Simulation summary

beta-quartz silicon(IV) oxide; PBEsol; formation enthalpy -2.76 eV/atom [experiment: SiO2 (alpha quartz, P3121): formation enthalpy = -910.94 kJ/mol, or -3.1471 eV/atom]